With PBEsol, we obtain for TiRuNiAl [F-43m] an E_form of -0.68 eV/atom.

With SOGGA11, we obtain for Fe6SbSi [P4/mmm] an E_form of -0.09 eV/atom.

Calculations on MgAl2B6 [P6/mmm] with PET-OMat-S (machine-learned potential) yield a compression modulus of 189 GPa.

With HSE06, we obtain for CsPdI3 [C2/m] an E_form of -1.02 eV/atom.

Calculations on TlAu2Sb [Pm] with r²SCAN yield a mass density of 12.86 g/cm^3, a mean nearest-neighbor separation of 2.862 angstrom, a unit cell dimension a of 4.291 angstrom, a b-axis lattice constant of 3.943 angstrom, a cell parameter along the c axis of 5.634 angstrom and a cell angle beta (conventional cell) of 102.6 deg.

Calculations on Nb6PtGa [Pm-3] with PET-OMat-S (machine-learned potential) yield a Hill shear modulus of 60.09 GPa, a VRH Young's modulus of 160.8 GPa, an elastic stiffness coefficient c11 of 292.9 GPa, an elastic stiffness coefficient c12 of 101.4 GPa, an elastic stiffness coefficient c44 of 43.58 GPa and a Poisson's ratio (Hill) of 0.338.

With r²SCAN, we obtain for RbCsSc2Se4 [P-6m2] (lattice parameters set to RbCsSc2S4 values) a calculated bandgap of 1.52 eV.

Calculations on HfSeTe [P3m1] (+2% biaxial strain in the (0001) plane) with rVV10 yield an E_strained − E_unstrained of 6.305 meV per atom and a mean in-plane normal stress in the tension-positive convention of 1.824 GPa.

With HSE06, we obtain for Cd2Sc2O5 [R3m] a mean atomic volume of 13.9 Å3/atom.

Calculations on Cs2GeF2Cl4 [I4/mmm] (+2% isotropic strain within the (001) plane) with r²SCAN yield a mean atomic volume of 29.1 Å3/atom.

Calculations on pseudocubic Si3P4 [P-43m] with MACE-MPA-0+D3(BJ) (machine-learned potential) yield a compression modulus of 92 GPa.

With PBEsol+D3(BJ), we obtain for Al3GaP2Bi2 [C2] an E_form of -0.12 eV/atom.